Simulation summary

crystal  case  method  remark  ⁷¹Ga quadrupole coupling constant (C_Q) [MHz]  EFG asymmetry parameter η
a-Ga-Zn-O (cation ratio Ga:Zn = 1:1)  Ga atom (with a share of the trapped electrons; neighbours O at 1.82 and 1.89 Å; nearest metal Ga at 2.43 Å; 1.2 Å from the defect) at an O vacancy (charge 0; the missing O was bonded to 2 Ga and 1 Zn; nearest metals Ga at 1.2 Å, Ga at 1.7 Å, Zn at 2.7 Å, Ga at 3.1 Å and Zn at 3.3 Å)  LAK on r2SCAN geometries  such values missed their lab check; a learned potential made the glass  55.2  0.72